{"compound": "CaBr2", "space_group": "Fm-3m", "method": "WC", "computed direct band gap [eV]": 3.789}